Q: What does r2SCAN give for orthorhombic V$_2$BiTaO$_{10}$ (Amm2, orthorhombic) (remark: doubtful: two programs disagree under PBEsol)?
A: The effective mass of electrons is 2.47 m₀.

Q: What does r2SCAN give for MgB2O4 (C2/c)?
A: The effective mass of electrons is 0.56 m₀.

Task: estimate the r2SCAN result for Na2SiGeH6 (Pm).
Answer: effective mass of electrons 0.47 m₀

Q: What does SOGGA11 give for BeZn₂SeTeS (Cm)?
A: The effective mass of electrons is 0.18 m₀.

Q: What does r2SCAN+rVV10 give for monoclinic Ti$_2$ZrMg$_3$N$_6$ (C2/m, monoclinic) (remark: doubtful)?
A: The effective mass of electrons is 0.43 m₀.

Q: What does PBEsol give for tetragonal KCsS (P4$_2$/mmc, tetragonal)?
A: The effective mass of electrons is 0.36 m₀.

Q: What does PBEsol give for Ag4Au2TaNbSe7S (Pm)?
A: The effective mass of electrons is 0.34 m₀.

Q: What does LDA give for tetragonal ZnCd$_2$SeTe$_2$ (I$\bar{4}$m2, tetragonal)?
A: The effective mass of electrons is 0.05 m₀.

Task: estimate the r2SCAN result for GaAl2NP2 (Cm).
Answer: effective mass of electrons 0.38 m₀

Q: What does PBEsol give for LiCdP (R-3m)?
A: The effective mass of electrons is 0.11 m₀.

Q: What does WC give for tetragonal TlAgSiSe$_4$ (I$\bar{4}$, tetragonal) (remark: doubtful: the gap is so narrow that the bands may be inverted)?
A: The effective mass of electrons is 0.06 m₀.

Q: What does BEEF-vdW give for HfTh2O3I6 (Cm)?
A: The effective mass of electrons is 0.74 m₀.